{"compound": "interstitial O atom beneath the Rh(111) surface", "system": "weakest-bound O at 14.2 atoms/nm² (8/cell), most stable site at 2.15–4.3 Å depth, others still adsorbed", "method": "RPBE on rescaled rev-vdW-DF2 geometries", "remark": "the same calculation in rev-vdW-DF2 missed its lab check on pure metals", "energy relative to adsorbed O [eV]": 1.78}